First-principles data

With PBEsol, we obtain for Hg2MnPN4 (Fmm2) a transverse sound velocity vt of the polycrystalline aggregate of 2.413 km s⁻¹ and a Debye temperature from elastic wave velocities of 346.8 K.